DFT results

[HSEsol] Os₆BSi₂ in P6̄2m: average volume per atom = 12.3 Å³/atom
[hybrid DFT (HSE06)] CO₂ in P6₂22: electron effective mass = 1.13 m0